Calculated properties

[DFT-HSE06] InGaB2As4 (P1), neutral gallium-on-indium antisite defect, 32-atom supercell, elemental reference states (remark: doubtful: it includes the strain energy of another functional's geometry): formation energy E_f = -0.63 eV